amorphous Ga-Zn-O with Ga:Zn = 1:2, O atom (bonded to 3 Ga; 3.01 Å from the defect) at interstitial H (charge +1; as a hydroxyl; nearest metals Zn at 2.5 Å, Zn at 2.5 Å, Zn at 2.5 Å, Zn at 2.9 Å and Ga at 2.9 Å) | LAK on r2SCAN geometries (remark: such values missed their lab check; a learned potential made the glass) | quadrupole coupling C_Q of ¹⁷O 4.24 MHz
a-Si<sub>3</sub>N<sub>4</sub> with an areal density of 4.3 per nm² for NH<sub>2</sub> and 4.3 per nm² for NH, reaction [C4H7O2]* + Hf(NMe2)4 → NMe2* + [C4H7O2]Hf(NMe2)3 (Hf(NMe2)4 = tetrakis(dimethylamido)hafnium) at a full inhibitor layer of butanoic acid (bound by nPrCOOH + NH2* → C4H7O2* + NH3; 4.3 per nm²), 1.16 nm² cell | optB88-vdW//r2SCAN+rVV10 (remark: not checked against measurements; from a constrained structure, not a true saddle; its edge-sharing tetrahedra may be unusually reactive; one patch of a glass that a learned potential made; the slab has a lower form) | transition-state energy (relative to the separated reactants) 3.90 eV | activation barrier (from the adsorbed state) 4.93 eV
C in Fd-3m, interstitial C, charge -1, spin 1/2, about C2v symmetry, nucleus: C with 4 C at 1.50 to 1.55 Å, 3.53 Å from the atom with the most spin, mean of 4 alike | r2SCAN on HSE06 geometries | net spin on the atom (in its Voronoi cell) 0.010 electrons
aqueous [CrF<sub>4</sub>(H<sub>2</sub>O)<sub>2</sub>]⁻ ion, octahedral, quartet | B3LYP-D4/C-PCM with no outer waters | shortest bond length from Cr to F 1.878 Å | longest bond length from Cr to F 1.903 Å | bond length from Cr to water 2.112 Å